Q: What does G0W0 from HSE06 give for TiV₂O₄ (Cmmm) (start: HSE06)?
A: The E_g (G0W0/HSE06) is 1.31 eV, the minimum direct quasiparticle gap within a single spin channel (G_0W_0, HSE06 starting point) is 1.34 eV, the CBM spin splitting ΔE_CBM (G₀W₀/HSE06) is 0.00 eV and the exchange splitting of the valence band maximum from G0W0 on top of HSE06 is 0.00 eV.